First-principles data

An In atom (bonded to 6 O; 3.02 Å from the defect) at interstitial H (charge -1; as H on metal; nearest metals Ga at 1.5 Å, Ga at 3.0 Å, In at 3.0 Å, Ga at 3.1 Å and Ga at 3.2 Å) in amorphous In-Ga oxide (In:Ga = 3:1) was studied in r²SCAN (remark: such values missed their lab check, which had only other elements; a learned potential made the glass; usually not the lowest form at this charge), where its quadrupole coupling C_Q of ¹¹⁵In equals -213 MHz and its field-gradient asymmetry η equals 0.59.
Within r2SCAN on HSE06 geometries, C on O's site next to Ge on Si's site in alpha-quartz SiO2 [P3221] (charge 0, spin 1, about C1 symmetry, nucleus: O with 2 Si at 1.61 to 1.62 Å, 2.75 Å from the atom with the most spin) is found to have a quadrupole coupling eQVzz/h of ¹⁷O of -4.85 MHz and a net spin on the atom (in its Voronoi cell) of 0.035 electrons.
Within LC-ωPBE-D3(BJ)/SMD//B3LYP-D4 with no outer waters, the aqueous conversion of [Ni(C6H4O2)(H2O)4] (octahedral, triplet, ligand bound by 2 phenolic O) to [Ni(C6H4O2)(H2O)3] (square pyramidal, triplet, ligand bound by 2 phenolic O) (balanced by liquid water; ligand, in any protonation state: catecholate) (remark: not checked against measurements; a structure keeps a stray imaginary mode) is found to have a standard Gibbs energy change at 25 °C of 8.3 kJ/mol.
SiH<sub>4</sub> adsorbed on Si-terminated MnP-type RhSi(011) (axes b < a < c) was studied in RPBE//rev-vdW-DF2 (remark: the same calculation in rev-vdW-DF2 missed its lab check), where its adsorption energy (negative if bound) equals 0.14 eV.